First-principles data

Within rSCAN, K2NaI2Br in Immm (remark: doubtful: it includes the strain energy of another functional's geometry) is found to have an energy of mixing from K2NaI3 and K2NaBr3 in the Immm structure of 7.552 meV/atom.